Computed values

Q: What does RPBE give for Fe on the Re site in Re₂C (P6₃/mmc, hexagonal) (1-in-16 replacement) (remark: doubtful: it includes the strain energy of another functional's geometry)?
A: The substitution energy is 1.0 eV.

Task: estimate the MACE-MPA-0 (machine-learned potential) result for Pb on the Ti site in ordered Zr₀.₅Ti₀.₅N (P4/mmm, tetragonal) (1-in-8 replacement).
Answer: substitution energy 6.2 eV

Q: What does AM05 give for In on the Ti site in cubic perovskite SrTiO₃ (1-in-8 replacement) (remark: doubtful: it includes the strain energy of another functional's geometry)?
A: The substitution energy is 7.3 eV.

Task: estimate the rev-vdW-DF2 result for Pb on the Nb site (next to 3 C and 3 N) in TaNb₂CN₂ (P3m1, trigonal) (1-in-8 replacement) (remark: doubtful: it includes the strain energy of another functional's geometry).
Answer: substitution energy 7.0 eV

Q: What does PET-OMat-S (machine-learned potential) give for Ba substituting for La in LaRu3Si2 (P6/mmm) (1 in 6) (remark: doubtful: this method may have relaxed the cell to another structure than the given one)?
A: The substitution energy is 1.8 eV.

Task: estimate the MACE-MPA-0 (machine-learned potential) result for Cl substituting for B in YB2C2 (C2/m) (1 in 12).
Answer: substitution energy 4.8 eV

Q: What does DFT-PBE give for Ge substituting for Ga in ScGaN2 (R-3m) (1 in 7)?
A: The substitution energy is 1.7 eV.

Q: What does SevenNet-l3i5 (machine-learned potential) give for Fe on the Ru site in IrRu (R3̄m, rhombohedral) (1-in-16 replacement)?
A: The substitution energy is 0.2 eV.

Task: estimate the DFT (LDA) result for P on the C site (next to 1 Hf and 3 Si) in HfSiC₂ (R3m, rhombohedral) (1-in-14 replacement).
Answer: substitution energy -0.9 eV

Q: What does DFT (LDA) give for Si on the Sb site in Ge₂SbGaTe₄Se (P3m1, trigonal) (1-in-4 replacement) (remark: doubtful)?
A: The substitution energy is 0.6 eV.

Task: estimate the DFT (LDA) result for P on the Se site (site 1 of 3) in InGa₃Se₃S (P3m1, trigonal) (1-in-12 replacement) (remark: doubtful: it includes the strain energy of another functional's geometry).
Answer: substitution energy 1.3 eV

Task: estimate the DFT-r2SCAN result for Pd on the Pt site (site 2 of 8) in ordered PtGe₀.₅Si₀.₅ (Pm, monoclinic) (1-in-16 replacement) (remark: doubtful: it includes the strain energy of another functional's geometry).
Answer: substitution energy 0.1 eV

Task: estimate the DFT-r2SCAN result for Sn on the Ga site in In₃GaBr₃ (Pm3̄m, cubic) (1-in-4 replacement).
Answer: substitution energy -0.7 eV

Q: What does DFT-PBE give for C on the N site (next to 2 Ge and 2 Hf) in Hf₃Ge₃N₈ (Imm2, orthorhombic) (1-in-16 replacement) (remark: doubtful: it includes the strain energy of another functional's geometry)?
A: The substitution energy is 3.2 eV.

Task: estimate the PET-OMAD-S (machine-learned potential) result for Hg substituting for Cu (4-fold site) in Cu4SnAs10 (R3m) (1 in 8).
Answer: substitution energy 1.0 eV

Q: What does DFT-PBE give for Co on the Ni site in PtNiSi₂ (Pmn2₁, orthorhombic) (1-in-8 replacement)?
A: The substitution energy is -0.2 eV.